Task: estimate the hybrid DFT (HSE06) result for Fe on Ga's site in wurtzite GaN (P63mc) (charge -1, spin 2, about Cs symmetry, nucleus: Ga with 4 N at 1.91 to 1.97 Å, 3.18 Å from the atom with the most spin, mean of 2 alike) (remark: the isotropic part lacks core polarization).
Answer: principal value of A(⁶⁹Ga) closest to zero 2.78 MHz, ⁶⁹Ga A-tensor eigenvalue of intermediate magnitude 3.42 MHz and gallium-69 hyperfine parameter along the principal axis of strongest coupling 4.96 MHz

Task: estimate the hybrid DFT (HSE06) result for As_O in β-gallia (C2/m) (charge 0, spin 1/2, on the O site with 3 Ga at a mean 1.91 Å, about Cs symmetry, nucleus: Ga with 4 O at 1.84 to 1.87 Å, 3.02 Å from the atom with the most spin, mean of 2 alike) (remark: this charge is never the stable one; the isotropic part lacks core polarization).
Answer: principal value of A(⁶⁹Ga) closest to zero -25.7 MHz, ⁶⁹Ga A-tensor eigenvalue of intermediate magnitude -30.7 MHz and gallium-69 hyperfine parameter along the principal axis of strongest coupling -31.4 MHz